Computed values

Calculations on an antiparallel bilayer of PtSe2 midway between AbC AcB and AbC BaC stacking (sites lettered from the bottom, anions in capitals, in an applied vertical field D/ε0, positive upward, atoms held fixed) with rev-vdW-DF2 (remark: not checked against measurements) yield a stacking energy ΔE_stack relative to the AbC AcB registry (applied out-of-plane field -2 V/nm) of 29.19 meV per unit cell, a stacking energy ΔE_stack relative to the AbC AcB registry (applied out-of-plane field -1 V/nm) of 29.84 meV per unit cell, a stacking energy ΔE_stack relative to the AbC AcB registry (applied out-of-plane field -0.4 V/nm) of 30.20 meV per unit cell, a stacking energy ΔE_stack relative to the AbC AcB registry (applied out-of-plane field 0 V/nm) of 30.43 meV per unit cell, a stacking energy ΔE_stack relative to the AbC AcB registry (applied out-of-plane field 0.4 V/nm) of 30.65 meV per unit cell and a stacking energy ΔE_stack relative to the AbC AcB registry (applied out-of-plane field 1 V/nm) of 30.96 meV per unit cell.
With r²SCAN+rVV10, we obtain for two-layer ZrSe2 in antiparallel alignment with one layer translated half the way from AbC AcB to AbC BaC stacking (sites lettered from the bottom, anions in capitals, in an applied vertical field D/ε0, positive upward, atoms held fixed) (remark: not checked against measurements) a stacking energy ΔE_stack relative to the AbC AcB registry (applied out-of-plane field -2 V/nm) of 12.10 meV per unit cell, a stacking energy ΔE_stack relative to the AbC AcB registry (applied out-of-plane field -1 V/nm) of 12.61 meV per unit cell, a stacking energy ΔE_stack relative to the AbC AcB registry (applied out-of-plane field -0.4 V/nm) of 12.89 meV per unit cell, a stacking energy ΔE_stack relative to the AbC AcB registry (applied out-of-plane field 0 V/nm) of 13.07 meV per unit cell, a stacking energy ΔE_stack relative to the AbC AcB registry (applied out-of-plane field 0.4 V/nm) of 13.24 meV per unit cell and a stacking energy ΔE_stack relative to the AbC AcB registry (applied out-of-plane field 1 V/nm) of 13.49 meV per unit cell.